Computed values

BaAg2Pd (Cmcm, orthorhombic) (-1.6% (100) biaxial strain) was studied in vdW-DF-cx, where its near-Fermi-level density of states (DOS, window half-width ≈ 0.2 eV) equals 0.366 states/eV per atom.